DFT results

At the DFT (r2SCAN) level, Al2Ga2NAs3 in C2 (remark: doubtful: it includes the strain energy of another functional's geometry) shows a mixing energy relative to Ga4NAs3 and Al4NAs3 in the I-42m structure of -2.301 meV per atom.